DFT results

When decomposition of adsorbed Al(CH$_3$)$_2$I to adsorbed Al(CH$_3$)I and adsorbed CH$_3$ on the Mo(110) surface is calculated with harmonic transition-state theory on r2SCAN+rVV10//rev-vdW-DF2 (remark: the same calculation in rev-vdW-DF2 missed its lab check on barriers; an adsorbate has partly split; a pose with a barely broken bond is lower; no saddle was found on the path; a reactant or product has no intact minimum; further bonds break past the saddle), the 300 °C reverse rate constant per site at unit coverages, log10(k/s⁻¹) is -11.2.

We ran harmonic transition-state theory on RPBE//rev-vdW-DF2 on the reaction Mo(N(CH3)2)4* → Mo(N(CH3)2)3* + N(CH3)2* on Si-terminated tetragonal MoSi2(112) precovered with 15.7 Si per nm² (periodic surface cell of 1.65 square nanometres) (remark: the surface itself rearranges; an adsorbed state may be short-lived; the layer rearranges into a lower form than its reference; the barrier may be too high, as the path starts above the reactants' lowest state; the search may have missed a lower arrangement of the layer; the layer is metastable) and found that its 300 °C reverse rate constant per site at unit coverages, log10(k/s⁻¹) is -9.2.

When the reaction Zn(C2H5)* + RuOF4* → Zn(C2H5)F* + RuOF3* on Ru(0001) is calculated with harmonic transition-state theory on rev-vdW-DF2 (remark: this method missed its lab check on barriers), the 300 °C reverse rate constant per site at unit coverages, log10(k/s⁻¹) is 8.4.